First-principles data

Formula  Space group  System  Functional  Remark  Result
Cd2HfSiO6  Cm  -  DFT (r2SCAN)  doubtful: it includes the strain energy of another functional's geometry  energy of mixing from CdHfO3 and CdSiO3 in the Cm structure 40.39 meV/atom
LaNbO4  I41/a  (001) surface, 8.8 Å film  DFT (PBE)  -  mean distance to the nearest neighbour 1.962 Å; distance between the film's outermost nuclei 7.631 Å; shortest distance between two atoms 1.832 Å
zincblende magnesium selenide  -  (110) surface, 8.4-Å-thick slab  DFT (r2SCAN)  -  ionization potential 6.5 eV
Ge6SiC  P3m1  (11-20) surface, 9.5-Å-thick slab  DFT (PBEsol)  -  ionization potential 4.5 eV